crystal & space group & method & remark & energy of mixing from K3YNb2O8 and Cs3YNb2O8 in the P-3m1 structure [meV/atom] \\
\hline
CsK2YNb2O8 & #164 & SevenNet-l3i5 (machine-learned potential) & doubtful: the cell and its end members may not have kept one structure & -14.46 \\
Cs2KYNb2O8 & #156 & r²SCAN+D3(BJ) & doubtful: the cell and its end members may not have kept one structure & 1.481 \\